Simulation summary

Formula	Symmetry	Theory	Elastic constant (C24) [GPa]	Elastic constant (C25) [GPa]	Elastic constant (C26) [GPa]	Elastic constant (C34) [GPa]	Elastic constant (C35) [GPa]	Elastic constant (C36) [GPa]
Cu2PdO4	P-1	r²SCAN	7.3	5.5	-31.7	-1.7	26.2	3.8